Calculated properties

HSE06 predicts that vanadium (V, which isn't a vacancy) on Ge's site in diamond-cubic Ge in Fd-3m (at the measured lattice, charge -1, spin 1, about Td symmetry, nucleus: Ge with 4 Ge at 2.44 to 2.45 Å, 4.02 Å from the atom with the most spin, mean of 12 alike) (remark: the isotropic part lacks core polarization) has an isotropic ⁷³Ge hyperfine constant of -2.56 MHz and a ⁷³Ge anisotropic hf coupling A_aniso (A∥ = A_iso + 2A_aniso) of -0.06 MHz.